DFT results

According to PBEsol, Zn₂HfSnO₆ in R3 (+1% biaxial strain parallel to (0001)) has a ΔE vs. the undeformed cell of 2.377 meV atom⁻¹.
According to GFN1-xTB (tight binding), ordered Si₀.₅Ge₀.₅ in Pmma (external pressure of 3 GPa) has a volume per atom of 22.3 Å³ per atom.
At the PBEsol level, Mo2HfTiO8 in Immm shows a volume per atom of 11.3 Å³ per atom.
At the LDA level, ScYO₃ in R3̄ (using the ScInO₃ cell parameters) shows a single-crystal elastic constant C33 of 248.3 GPa, a single-crystal elastic constant C44 of 75.76 GPa, a Poisson's ratio (Hill) of 0.350, a longitudinal acoustic velocity (polycrystalline average) of 7.749 km s⁻¹, a transverse wave speed c_T in a polycrystalline solid of 3.718 km s⁻¹ and a θ_D from elastic constants of 547.0 K.
According to LDA, Zn₃In₂Si₃N₈ in Pm (-1.5% axial strain along [100] at fixed cross-section) has a hole effective mass (harmonic mean over directions) of 0.830 m_e.
According to PBE, tin dioxide (SnO₂) in Fd3̄m (external pressure of 1.5 GPa) (remark: doubtful) has a hole effective mass (harmonic mean over directions) of 3.164 m_e.
According to MACE-MPA-0 (machine-learned potential), PbSn4S5 in I4/mmm (+2% uniaxial strain along [001]) has a ΔE vs. the undeformed cell of 3.067 meV atom⁻¹ and a uniaxial tensile stress (negative in compression) of 1.786 GPa.
According to r2SCAN, LaTaP₂Br₂ in R3̄m has an electronic density of states near the Fermi level (within about 0.2 eV) of 0.189 states/eV per atom.
According to PBE, Al2AsSb in R3m (-1% biaxial strain in the (11-20) plane) has a (112̄0) out-of-plane strain of 0.631 %.
At the r2SCAN level, Ti₆BSi₂ in P6̄2m shows an electronic density of states near the Fermi level (within about 0.2 eV) of 0.573 states/eV per atom.
At the MACE-MPA-0 (machine-learned potential) level, W₂MoSi₆ in Fmmm (under uniaxial strain of +1.5% in the [001] direction) shows a volume per atom of 13.7 Å³ per atom.
At the r2SCAN+rVV10 level, Au₃Cd₃AlAs in Pmm2 (using the Pt₃Cd₃AlAs cell parameters) shows an electronic density of states near the Fermi level (within about 0.2 eV) of 0.254 states/eV per atom.